DFT results

| crystal | space group | case | functional | remark | enthalpy of formation [eV/atom] | experiment |
|---|---|---|---|---|---|---|
| Al₂Ti₆O | P-3m1, trigonal | - | LDA | doubtful: it includes the strain energy of another functional's geometry | -0.96 | - |
| Ta3W4Cr | P4/mmm | - | PET-OMat-S (machine-learned potential) | - | -0.03 | - |
| CoNiAs | Pnma | - | r2SCAN+rVV10 | - | -0.16 | - |
| Ga₂Al₂In₂Te₅Se | Cm, monoclinic | - | PET-OMAD-S+D3(BJ) (machine-learned potential) | - | -0.27 | - |
| Sn₄TiS₉Se | Cm, monoclinic | freestanding sheet, 1L | PET-OMat-S+D3(BJ) (machine-learned potential) | - | -0.58 | - |
| AgNiCa₂C | P4/mmm, tetragonal | - | PET-OMat-S (machine-learned potential) | - | -0.19 | - |
| ordered Ba₀.₅Sr₀.₅AgAuSnSe₄ | P2, monoclinic | - | rev-vdW-DF2 | doubtful: it includes the strain energy of another functional's geometry | -0.67 | - |
| Mg4Si3GeP2As6 | P1 | - | HSE | - | -0.41 | - |
| ordered RhAsTe₀.₅Se₀.₅ | P2₁, monoclinic | - | BEEF-vdW | - | -0.46 | - |
| Hf₂Sr₃O₇ | Ccce, orthorhombic | - | LDA | doubtful: it includes the strain energy of another functional's geometry | -3.68 | - |
| Ba2MgZn3Si4 | P-4m2 | - | rMS-RPBEl | doubtful: it includes the strain energy of another functional's geometry | -0.23 | - |
| In₂AlPdPt₂Zr₃ | Amm2, orthorhombic | - | r²SCAN | - | -0.93 | - |
| PbRa₂TeO₆ | Fm-3m, cubic | - | MS-B86bl | doubtful: it includes the strain energy of another functional's geometry | -1.76 | - |
| V₂Nb₃Ta₂N₇ | P3m1, trigonal | - | HSE | doubtful: it includes the strain energy of another functional's geometry | -1.29 | - |
| CaMgCu | P4/nmm | - | r²SCAN | - | -0.08 | - |
| RuRh2Co | P4/mmm | - | LDA | doubtful: it includes the strain energy of another functional's geometry | 0.07 | - |
| In3GaAs4 | Amm2 | - | r2SCAN+D3(BJ) | doubtful: it includes the strain energy of another functional's geometry | -0.29 | - |
| IrTiO₄ | Pmn2₁, orthorhombic | - | OFR2 | doubtful: it includes the strain energy of another functional's geometry | -2.01 | - |
| BiAgCuF₈ | Cm, monoclinic | - | HSE06+D3(BJ) | doubtful: it includes the strain energy of another functional's geometry | -1.64 | - |
| niobium pentaiodide | P2₁/c, monoclinic | - | LDA | - | -1.17 | NbI5 (phase not stated): formation enthalpy = -268.6 kJ/mol, or -0.464 eV/atom (298 K) |
| B2Al3N5 | Imm2 | - | r²SCAN | - | -1.28 | - |
| Al₈Fe₅ | I-43m, cubic | - | HSE | doubtful | -0.11 | - |
| ordered Na₀.₂₅Li₀.₇₅O | C2/m, monoclinic | - | GGA-PBEsol | - | -1.35 | - |
| NiLaBN | P4/nmm, tetragonal | - | WC | doubtful: it includes the strain energy of another functional's geometry | -1.14 | - |